Simulation summary

Formula & Symmetry & Theory & Remark & Calculated smallest direct gap [eV] \\
\hline
Mg$_{2}$BeCd$_{2}$HgS$_{6}$ & No. 6 & r²SCAN & - & 2.079 \\
SrTiNiAs2 & I-4m2 & HISS & doubtful & 0.758 \\